Computed values

compound  symmetry  case  functional  density of states N(E) averaged over approximately E<sub>F</sub> ± 0.4 eV [states/eV per atom]
Ni<sub>6</sub>AuAg<sub>3</sub>In<sub>2</sub>  P3m1  neutral silver monovacancy (site 2 of 3), 36-atom host supercell  DFT (PBEsol)  1.139
Zr3Co2Zn  P4/mmm  neutral N interstitial, 24-atom cell  r2SCAN meta-GGA  0.830
D88 Ti<sub>5</sub>Si<sub>3</sub>  -  substitutional carbon on the silicon site, x_C = 16.7%  HSE06 hybrid DFT  0.429
TaRuSi  P2<sub>1</sub>/m  neutral tantalum monovacancy (next to 7 Ru and 5 Si), 36-atom host supercell  r2SCAN meta-GGA  0.599